Ta7S (P4/nmm, no. 129), ISPIN = 1
functional: r2SCAN+rVV10
calculated energy band gap: 0.0 eV

Os9Ir (R3m, no. 160)
functional: DFT-r2SCAN
formation energy from the elements: 0.0 eV per atom

barium imide (Pnma, no. 62)
functional: DFT-r2SCAN
magnetization M: 0.0 μB per atom

La2SnTe3 (P-4m2, no. 115)
functional: DFT-r2SCAN
formation energy from the elements: -1.5 eV per atom

Na4HgF4 (I4/mmm, no. 139)
functional: r2SCAN+rVV10
theoretical density: 4.70 g/cc
cohesive energy Ec: 3.56 eV per atom
D(EF): 0.034 per eV per atom

defect stannite zinc indium selenide
functional: DFT-r2SCAN
formation energy from the elements: -0.8 eV per atom

YbPtIn (Pnma, no. 62)
functional: DFT-r2SCAN
magnetization M: 0.0 μB per atom

orthorhombic yttrium orthoferrite
functional: r2SCAN+U
B0: 194 GPa

spinel cobalt ferrite
functional: DFT-r2SCAN
largest site-resolved magnetic moment: 3.86 Bohr magnetons
spontaneous magnetization: 1.08 T
absolute value of the spin polarization at EF: 10 %
energy by which FM order is favored over the best competing order: -145.1 meV per magnetic atom
measured: saturation magnetisation = 0.53 T (spinel, saturation)

LuBiF6 (P-6m2)
functional: DFT-HSE06
magnetization M: 0.0 μB per atom

Ca2PdCuAs2 (P-6m2), no spin
functional: DFT-r2SCAN
formation energy from the elements: -1.0 eV per atom

Ba(OH)F·2H2O (P4/nmm, no. 129)
functional: r2SCAN+rVV10
theoretical density: 3.36 g/cc
E_hull (compound itself excluded from the hull): 4 meV/atom
cohesive energy Ec: 4.12 eV per atom

NaMnCl4 (Fdd2, no. 43)
functional: DFT-r2SCAN
atomic volume: 24 Å³ per atom

CsVF3 (P63/mmc, no. 194)
functional: r2SCAN+U
largest site-resolved magnetic moment: 2.21 Bohr magnetons
spontaneous magnetization: 0.00 T
energy by which FM order is favored over the best competing order: -122 meV per magnetic atom

Cs2SbBrCl6 (Fm-3m)
functional: r2SCAN+rVV10
magnetization M: 0.0 μB per atom

Li2ZnTiO4 (P2/m, no. 10)
functional: DFT-HSE06
calculated energy band gap: 3.4 eV

La3N2Br3 (Cmcm)
functional: DFT-PBE
magnetization M: 0.0 μB per atom

manganese tetrafluoride (I41/a, no. 88)
functional: r2SCAN+U
formation energy from the elements: -2.4 eV per atom
measured: MnF4 (phase not stated): formation enthalpy = -1108 kJ/mol (298 K)

Rh3Sn (Pm-3m, no. 221)
functional: DFT-r2SCAN
atomic volume: 15 Å³ per atom

KLiMg2H6 (P312)
functional: DFT-HSE06
calculated Eg^dir: 4.67 eV
theoretical density: 1.14 g/cc

Ba2SrCl6 (Immm, no. 71)
functional: r2SCAN0
calculated Eg^dir: 7.78 eV
theoretical density: 3.39 g/cc
E_hull (compound itself excluded from the hull): 6 meV/atom

GdFe4Be2Al6 (Immm)
functional: DFT-r2SCAN
largest site-resolved magnetic moment: 7.11 Bohr magnetons
spontaneous magnetization: 0.05 T
absolute value of the spin polarization at EF: 42 %
energy by which FM order is favored over the best competing order: -4 meV per magnetic atom

La2CuZn4 (P4/nmm, no. 129)
functional: DFT-r2SCAN
formation energy from the elements: -0.2 eV per atom

Lu2Fe14Co3 (R-3m, no. 166)
functional: DFT-r2SCAN
theoretical density: 8.58 g/cc
E_hull (compound itself excluded from the hull): 45 meV/atom
cohesive energy Ec: 4.71 eV per atom
D(EF): 0.49 per eV per atom